Simulation summary

The reaction Al-O + CH3OH → Al-OCH3 + H-O of one molecule with one Al-O bond in amorphous LaAlO3 (at one 1.75 Å bond picked as typical, with the attacked Al bonded to 4 O, and the leaving O to 2 Al and 2 La at angles of 85°, 121° and 126° to the bond) was studied in PBE0-D3(BJ) on r²SCAN+rVV10 geometries (remark: a learned potential made the glass; the attacked bond doesn't fully break), where its calculated Γ–Γ gap of the periodic cell in the product configuration equals 5.94 eV.